{"compound": "single Y atom adsorbed on Ru(0001)", "method": "r2SCAN+rVV10", "remark": "this method missed its lab check on barriers; the program warned about an electronic state", "minimum activation energy for surface diffusion by hopping [eV]": 0.199}
{"compound": "a single Cl adatom on Zn(0001)", "method": "r2SCAN+rVV10", "remark": "this method missed its lab check on barriers", "minimum activation energy for surface diffusion by hopping [eV]": 0.053}
{"compound": "a single Au adatom on Zr(0001)", "method": "DFT-PBEsol", "remark": "the same calculation in r2SCAN+rVV10 missed its lab check on barriers", "minimum activation energy for surface diffusion by hopping [eV]": 0.124}
{"compound": "single Mn atom adsorbed on Nb(110)", "method": "DFT-PBEsol", "remark": "the same calculation in r2SCAN+rVV10 missed its lab check on barriers", "minimum activation energy for surface diffusion by hopping [eV]": 0.277}